Calculated properties

compound; symmetry; system; method; remark; result
Br in place of one Mo atom 1.2 Å below the Si-terminated hexagonal MoSi2(10-11) surface; -; Br relaxes off the site; r2SCAN+rVV10 on rescaled rev-vdW-DF2 geometries; "the same calculation in rev-vdW-DF2 missed its lab check on pure metals; metastable, as the impurity lies lower away from the site; reference state: a host atom moved far off its site"; segregation energy E_seg with respect to the same type of site at a depth of 4.6 Å (negative if this site is favoured) -5.14 eV
NTi; No. 225; Cr_Ti at the (111) CTB with a cation twin plane; PBEsol on r2SCAN geometries; "not checked against measurements; this method finds another magnetic state"; segregation energy at the site closest to the fault plane (negative = bound) 0.431 eV
Pd in place of one Ni atom 1.4 Å below the Al-terminated NiAl(100) surface; -; -; RPBE on rescaled rev-vdW-DF2 geometries; the same calculation in rev-vdW-DF2 missed its lab check on pure metals; segregation energy E_seg with respect to the same type of site at a depth of 4.3 Å (negative if this site is favoured) -0.02 eV
Hf; No. 194; substitutional Cu solute on the Hf site at the (0001) deformation fault (I2); RPBE on r2SCAN geometries; not checked against measurements; "segregation energy at the site closest to the fault plane (negative = bound) -0.130 eV; E_seg at the most stable site near the fault, negative for binding -0.133 eV"
one hydrogen atom incorporated on the silicon sublattice in the outermost plane of the silicon-terminated (011) face of IrSi; -; axes b < a < c, H sits at the side of the vacancy, whose formation is included; r2SCAN+rVV10 on rescaled rev-vdW-DF2 geometries; "the same calculation in rev-vdW-DF2 missed its lab check on pure metals; reference state: a whole plane shifted sideways, so it may depend on the slab's size"; segregation energy E_seg with respect to the same type of site at a depth of 4.5 Å (negative if this site is favoured) -1.14 eV
Re; No. 194; substitutional Be solute on the Re site at the (0001) deformation fault (I2); RPBE on r2SCAN geometries; "not checked against measurements; the reference site may not be converged"; "segregation energy at the site closest to the fault plane (negative = bound) 0.189 eV; E_seg at the most stable site near the fault, negative for binding 0.026 eV"
Co/Si-terminated CoSi(100) with one Co atom 0.1 Å below the surface replaced by Rh; -; -; r2SCAN+rVV10 on rescaled rev-vdW-DF2 geometries; "the same calculation in rev-vdW-DF2 missed its lab check on pure metals; the slab may have a lower magnetic state"; segregation energy E_seg with respect to the same type of site at a depth of 4.3 Å (negative if this site is favoured) -0.82 eV
Ti; No. 194; substitutional Ir solute on the Ti site at the (0001) deformation fault (I2); RPBE on r2SCAN geometries; not checked against measurements; "segregation energy at the site closest to the fault plane (negative = bound) -0.119 eV; E_seg at the most stable site near the fault, negative for binding -0.192 eV"
Ni-doped Mo(100) (one substitutional Ni in the topmost layer); -; -; RPBE on rescaled rev-vdW-DF2 geometries; "the same calculation in rev-vdW-DF2 missed its lab check on pure metals; reference state: run without spin, though it may be magnetic"; segregation energy E_seg with respect to the same type of site at a depth of 4.6 Å (negative if this site is favoured) -1.64 eV
C; No. 227; C-site Zr at the (111) ISF, charge 0; r2SCAN (VASP); "not checked against measurements; a lower structure may be missing"; "segregation energy at the site closest to the fault plane (negative = bound) -0.953 eV; Δγ per 1% of sites (dilute random solution estimate) -22.7 mJ/m²"
SiC; P63mc; interstitial He at the single Shockley stacking fault (3,1) on (0001), 4H polytype, Zhdanov numbers counted towards the Si face, charge 0; PBEsol on rescaled r2SCAN geometries (VASP); not checked against measurements; segregation energy at the lowest site near the fault centre, negative if bound -0.009 eV
As_Ta in ε-TaN(10-11) (N termination, site depth 0.6 Å); -; As relaxes off the site; rev-vdW-DF2; "this method missed its lab check on pure metals; metastable, as the impurity lies lower away from the site; reference state: metastable, as a structure with a displaced host atom lies lower"; segregation energy E_seg with respect to the same type of site at a depth of 3.7 Å (negative if this site is favoured) -4.15 eV